| Crystal | Symmetry | System | Theory | Remark | E_surf [J m-2] |
|---|---|---|---|---|---|
| Sn2GeSe3 (11-20) | #156 | slab thickness = 6.2 Å | HSE | - | 0.3 |
| Rb4Hg2O | C2/m | (010) surface, 8.5 Å film | LDA | doubtful: it includes the strain energy of another functional's geometry | 0.2 |
| In3Al2As4Sb | Imm2 | (010) surface, 8.5 Å film | PET-OMAD-S (machine-learned potential) | - | 0.6 |
| AgScBaS2Se (110) | #63 | slab thickness = 7.7 Å | vdW-DF-C09 | doubtful: it includes the strain energy of another functional's geometry | 0.7 |
| La3NiIn3Ge2 (lanthanum nickel indium germanide) | #189 | (10-10) surface plane, slab thickness = 19.4 Å | optPBE-vdW | doubtful: it includes the strain energy of another functional's geometry | 0.9 |
| Ta3V3Rh2 | R32 | (10-10) surface, 4.0 Å film | GGA-PBEsol | - | 3.0 |
| CsAgSe4 (cesium silver selenide) | #19 | (001) surface plane, slab thickness = 13.9 Å | PBEsol+D3(BJ) | doubtful: it includes the strain energy of another functional's geometry | 0.4 |
| Ta-Nb-Ru compound Ta2Nb2Ru | #139 | (110) surface plane, slab thickness = 4.5 Å | HSE | doubtful: it includes the strain energy of another functional's geometry | 2.7 |
| 1T-palladium diselenide (11-20) | - | slab thickness = 3.8 Å | r2SCAN+rVV10 | doubtful: it includes the strain energy of another functional's geometry | 0.6 |
| Sc-Rh-Ga compound Sc5Rh6Ga | #71 | (001) surface plane, slab thickness = 6.7 Å | GGA-PBEsol | - | 1.9 |
| MgNiSi (magnesium nickel silicide) | #62 | (010) surface plane, slab thickness = 5.9 Å | TM | doubtful: it includes the strain energy of another functional's geometry | 1.7 |
| Pd-Au-Ag compound Pd6Au2Ag | #12 | (001) surface plane, slab thickness = 7.9 Å | GGA-PBEsol | - | 2.0 |
| Ca-Cu-Ga compound Ca2Cu2Ga | #71 | (100) surface plane, slab thickness = 4.2 Å | r2SCAN+D3(BJ)-ATM | - | 1.0 |
| CdCs2AsH (100) | #11 | slab thickness = 7.2 Å | optB88-vdW | doubtful: it includes the strain energy of another functional's geometry | 0.2 |
| V-Pd compound VPd5 | #65 | (010) surface plane, slab thickness = 5.7 Å | r2SCAN+rVV10 | doubtful: it includes the strain energy of another functional's geometry | 1.8 |
| Mn-Pt-Cu compound MnPtCu2 | #139 | (100) surface plane, slab thickness = 7.4 Å | GGA-PBEsol | - | 2.1 |
| Co-Ga compound Co3Ga2 | #123 | (110) surface plane, slab thickness = 7.9 Å | HSE03 | doubtful: it includes the strain energy of another functional's geometry | 1.1 |
| ordered Cs0.6Rb0.4I (100) | #12 | slab thickness = 15.3 Å | r2SCAN+rVV10+SOC | doubtful: it includes the strain energy of another functional's geometry | 0.3 |
| RbLiBr2 | Immm | (100) surface, 10.7 Å film | r2SCAN+rVV10 | doubtful: it includes the strain energy of another functional's geometry | 0.3 |
| PtBaTeO6 (11-20) | #149 | slab thickness = 7.9 Å | HSE | doubtful: the cells may differ in a second way, such as a distortion that only some of them made, so their differences needn't come from the stated change | 1.4 |
| Sr-Zn compound SrZn | #62 | (001) surface plane, slab thickness = 9.3 Å | GGA-PBEsol | - | 0.6 |
| Y3CoTe (yttrium cobalt telluride) | #11 | (010) surface plane, slab thickness = 9.7 Å | PET-OMat-S (machine-learned potential) | - | 0.9 |
| Sc-Mn-Cu compound Sc5MnCu4 | #123 | (110) surface plane, slab thickness = 4.5 Å | HSE | doubtful: it includes the strain energy of another functional's geometry | 1.3 |
| ordered Cs0.5Rb0.5Au (010) | #38 | slab thickness = 12.3 Å | PET-OMat-S (machine-learned potential) | - | 0.3 |
| LaNiAs2 (lanthanum nickel arsenide) | #129 | (100) surface plane, slab thickness = 5.9 Å | PET-OMat-S (machine-learned potential) | - | 0.9 |
| Ag5Cu4 | P31m | (10-10) surface, 4.1 Å film | GGA-PBEsol | - | 1.3 |
| Mn2ZnO6 (manganese zinc oxide) | #162 | (11-20) surface plane, slab thickness = 9.6 Å | r²SCAN | - | 1.0 |
| LaAu3As2 (lanthanum gold arsenide) | #2 | (100) surface plane, slab thickness = 8.4 Å | HSEsol | doubtful: it includes the strain energy of another functional's geometry | 0.7 |
| Au-Cu-Al compound Au2Cu3Al2 | #12 | (001) surface plane, slab thickness = 18.9 Å | r2SCAN+SOC | doubtful: it includes the strain energy of another functional's geometry | 1.3 |
| Co3AgCu3 | R3m | (11-20) surface, 5.1 Å film | PET-OMat-S (machine-learned potential) | - | 1.6 |
| Zr-Ru-Ga compound Zr2RuGa3 | #194 | (10-10) surface plane, slab thickness = 13.5 Å | HSE | doubtful: it includes the strain energy of another functional's geometry | 1.6 |
| BaLa2SnO6 (barium lanthanum tin oxide) | #14 | (001) surface plane, slab thickness = 17.4 Å | GGA-PBEsol | - | 1.1 |